Computed values

r2SCAN+U, with Yb³⁺ and U = 5 eV gives FeYbO3 in R3c, #161 (U: 5, valence: 3) a position of the highest occupied 4f level (r2SCAN+U) of -3.9 eV and a bottom of the unoccupied 4f states (r2SCAN+U) of 2.0 eV. r2SCAN+U, with Ce³⁺ and U = 5 eV predicts that CeHSe in I4_1md, #109 (U: 5, valence: 3) has a position of the highest occupied 4f level (r2SCAN+U) of -1.4 eV and a bottom of the unoccupied 4f states (r2SCAN+U) of 4.4 eV. r2SCAN+U, with Tm³⁺ and U = 5 eV gives Tm3ScS6 in Ia-3 (U: 5, valence: 3) a position of the highest occupied 4f level (r2SCAN+U) of -4.3 eV and a bottom of the unoccupied 4f states (r2SCAN+U) of 2.0 eV.